Simulation summary

compound & system & theory & remark & ⁷¹Ga C_Q [MHz] & electric field gradient asymmetry parameter \\
\hline
InGaZnO4 (amorphous, low density, 4.75 g/cm³) & Ga atom (bonded to 4 O; 3.33 Å from the defect) at an O vacancy holding two H (charge +2; as one H on metal and a hydroxyl; the missing O was bonded to 1 In, 1 Ga and 1 Zn; nearest metals Ga at 1.8 Å, In at 2.1 Å, Zn at 2.6 Å, Ga at 3.1 Å and Zn at 3.8 Å) & r²SCAN & such values missed their lab check; a learned potential made the glass & -9.7 & 0.87 \\